When an O atom (bonded to 2 In and 1 Ga at 1.91 to 2.12 Å) in InGaZnO4 in a low-density amorphous state at 4.75 g/cm³ (undefected host, quenched structure no. 8) is calculated with LAK on r2SCAN geometries (remark: such values missed their lab check; a learned potential made the glass), the oxygen-17 quadrupolar coupling C_Q is 5.70 MHz.